{"formula": "hydroxylated monoclinic HfO2(-111), with 2.3 terminal OH and 2.3 bridging OH per nm²", "case": "one impact of a neutral 25 eV Ar atom, incident along the normal, on a line that passes 0.89 Å from O 1.8 Å below the top and 1.97 Å from O 1.3 Å below the top, slab at 0 K", "xc": "r²SCAN molecular dynamics", "remark": "one trajectory, not a mean", "Ar projectile depth at deepest penetration (from the topmost host atom, positive downward) [angstrom]": 1.16, "smallest projectile–H internuclear distance during the collision [angstrom]": 2.47, "smallest projectile–Hf internuclear distance during the collision [angstrom]": 1.83, "smallest projectile–O internuclear distance during the collision [angstrom]": 1.74}